DFT results

Q: What does B1WC give for LiRhS<sub>2</sub> (P-3m1)?
A: The calculated electronic band gap is 1.91 eV.

Task: estimate the OFR2 result for MgCd<sub>3</sub>Se<sub>4</sub> (C2/m) (remark: doubtful: the gap is so narrow that the bands may be crossed or inverted).
Answer: calculated electronic band gap 0.04 eV